DFT results

Compound & Symmetry & Method & Remark & Enthalpy of formation [eV atom⁻¹] \\
\hline
orthorhombic SnGe$_2$ & Imma & HSE & doubtful: it includes the strain energy of another functional's geometry & 0.06 \\
TaW2S6 & Cm & HSE06+D3(BJ) & doubtful: it includes the strain energy of another functional's geometry & -1.09 \\
tetragonal InCuAu & I4/mmm & vdW-DF-cx & doubtful: it includes the strain energy of another functional's geometry & -0.08 \\
monoclinic InAu$_3$Ag & C2/c & vdW-DF-cx & - & -0.11 \\
monoclinic CdMg$_2$Se$_3$ & Cc & LDA & doubtful: it includes the strain energy of another functional's geometry & -1.03 \\
monoclinic SbGaS$_2$Te & Cc & r²SCAN & doubtful: it includes the strain energy of another functional's geometry & -0.42 \\
tetragonal Pt$_3$Co & I4/mmm & r²SCAN+rVV10 & doubtful: it includes the strain energy of another functional's geometry & -0.09 \\
monoclinic ordered HfSe$_{0.25}$S$_{0.75}$Te & Cm & LDA & doubtful: it includes the strain energy of another functional's geometry & -1.22 \\
rhombohedral Ga$_3$ZnPu$_2$ & R$\bar{3}$m & LDA & doubtful: it includes the strain energy of another functional's geometry & -0.42 \\
tetragonal RhTaZr$_2$ & P4/mmm & PET-OMAD-S (machine-learned potential) & - & -0.36 \\
orthorhombic Ir$_2$TbB$_2$ & Fddd & GGA-PBEsol & - & -0.73 \\
orthorhombic ordered W$_{0.5}$Mo$_{0.5}$Te$_2$ & Pmn2$_1$ & TPSS & doubtful: it includes the strain energy of another functional's geometry & -0.17 \\
Rb2LiAs & Cmcm & rMS-RPBEl & doubtful: it includes the strain energy of another functional's geometry & -0.38 \\
hexagonal PtY$_3$Mg$_3$Si$_2$ & P$\bar{6}$2m & r²SCAN & - & -0.85 \\
YbAuSb & P63mc & SCAN+rVV10 & doubtful: it includes the strain energy of another functional's geometry & -1.10 \\
tetragonal ZnNiFe$_2$N & P4/mmm & r²SCAN & - & -0.11 \\
hexagonal RhYMg & P$\bar{6}$2m & optB88-vdW & doubtful: it includes the strain energy of another functional's geometry & -0.57 \\
YSc2Pd3 & P4/mmm & r²SCAN & - & -0.92 \\
hexagonal ZnCaGe & P$\bar{6}$2m & GGA-PBEsol & - & -0.52 \\
cubic InCuRhZr & F$\bar{4}$3m & HSE & doubtful: it includes the strain energy of another functional's geometry & -0.60 \\
orthorhombic Pb$_4$BaTeS$_4$ & Imm2 & HSE & - & -0.85 \\
monoclinic ordered PbTe$_{0.25}$Se$_{0.75}$ & C2/m & r²SCAN & - & -0.56 \\
Sc4Cu3AgO8 & Imm2 & SevenNet-0 (machine-learned potential) & - & -2.38 \\
hexagonal Re$_2$U & P6$_3$/mmc & GGA-PBEsol & - & 0.08 \\
rhombohedral MoGd$_6$O$_{12}$ & R$\bar{3}$ & GGA-PBEsol & - & -3.28 \\
tetragonal Al$_2$Zn$_2$Mg & I4/mmm & optB86b-vdW & doubtful: it includes the strain energy of another functional's geometry & -0.03 \\
tetragonal InRb$_2$Br$_5$ & P4/mmm & HSE & - & -1.49 \\
trigonal ordered NbTe$_{0.25}$S$_{1.75}$ & P3m1 & r²SCAN+D3(BJ) & - & -1.14 \\
hexagonal AgPdLa$_2$Ge$_2$ & P$\bar{6}$m2 & rMS-RPBEl & doubtful: it includes the strain energy of another functional's geometry & -0.84 \\
tetragonal ordered Sc$_4$FeIn$_{0.5}$Ga$_{2.5}$ & I4/mmm & LDA & doubtful: it includes the strain energy of another functional's geometry & -0.54 \\
monoclinic Au$_3$RhMg$_8$ & C2/m & r²SCAN & - & -0.44 \\
orthorhombic ordered Sn$_{0.6}$Ge$_{0.4}$ & Imma & LDA & - & 0.07 \\